optB88-vdW run on Y2BiO2 [I4/mmm] finished: V/N = 20 Å³ per atom
DFT (PBEsol) run on BaIrZnIn [R3m, #160] finished: Θ_D (elastic) = 171.8 K
r2SCAN+D3(BJ)+SOC run on Ba₄BiAsO₈ [Cmmm, #65] finished: V/N = 17 Å³ per atom
HSE06 hybrid DFT run on RuRh₄Ga₅ [P4/mmm, #123] finished: calculated electronic band gap = 0.0 eV
r2SCAN meta-GGA run on MgCd₂S₃ [P3̄m1, #164], under biaxial strain of -1% in the (0001) plane finished: length of lattice vector a = 3.763 angstrom, unit-cell parameter c = 9.399 angstrom, ρ = 4.976 g/cm3, mean distance to the closest neighbouring atom = 2.661 angstrom, shortest Mg nearest-neighbour distance = 2.617 angstrom, maximum first-shell bond length around magnesium = 2.617 angstrom
RPA@r2SCAN run on PdSnSe₄ [C2/m, #12] finished: heat of formation = -0.4 eV atom⁻¹
HSE06 hybrid DFT run on Fe5Ga [Cmmm] finished: density of states within about 0.2 eV of the Fermi energy = 0.284 states/eV per atom, electron spin polarization in an energy window around E_F = -25.81 %, maximum spin magnetic moment on a single atom = 3.077 Bohr magnetons
DFT (PBEsol) run on ordered Ge₁.₅Si₁.₅C [Pmm2, #25] finished: heat of formation = 0.4 eV atom⁻¹